compound	space group	system	theory	remark	²⁹Si isotropic hyperfine coupling constant [MHz]	anisotropic part b of the silicon-29 hyperfine interaction (where A∥ = a + 2b) [MHz]
diamond cubic Si	Fd$\bar{3}$m, no. 227	($\mathrm{Se_{Si}}$ + $\mathrm{F_{i}}$) complex, charge 0, spin 1/2, about Cs symmetry, nucleus: Si with 3 Si at 2.34 to 2.35 Å and 1 Se at 2.42 Å, with the most spin, mean of 2 alike	PBEsol on HSE06 geometries	probably depends on the cell's size; sensitive to the k-mesh; the isotropic part lacks core polarization	-3.60	-5.08